crystal & system & functional & remark & energy of the oxygen vacancy filling reaction with half a molecule of N$_2$ (defect charge 0 unfilled and -1 filled, Fermi level at the conduction band minimum, negative if favoured) [eV] & energy of the oxygen vacancy filling reaction with half a molecule of N$_2$ (defect charge +2 unfilled and -1 filled, Fermi level at the conduction band minimum, negative if favoured) [eV] \\
\hline
N occupying the oxygen site in a-InGaZnO$_4$ cooled from the melt at 270 K/ps & at an O site originally bonded to Zn at 1.89 Å, Zn at 1.95 Å, Zn at 2.10 Å, In at 2.17 Å & DD-PBE0 & a learned potential made the glass; not checked against measurements, and a related check on crystals missed; one site in one model & -0.33 & -1.72 \\